Computed values

tetragonal LiO (lithium peroxide) in P42/mmc was studied in DFT (PBEsol), where its formation energy equals -1.1 eV atom⁻¹. When Li2O2 (P63/mmc) is measured, the formation enthalpy is -151.7 kcal/mol (298 K).
trigonal Sn3Sb2 in P-3m1 was studied in rev-vdW-DF2 (remark: doubtful: it includes the strain energy of another functional's geometry), where its formation energy equals 0.1 eV atom⁻¹.
ScBC in P63/mmc was studied in PET-OMat-S (machine-learned potential), where its formation energy equals -0.6 eV atom⁻¹.
Within r2SCAN+SOC, monoclinic La6SbAs3Se2 in C2 is found to have a formation energy of -2.0 eV atom⁻¹.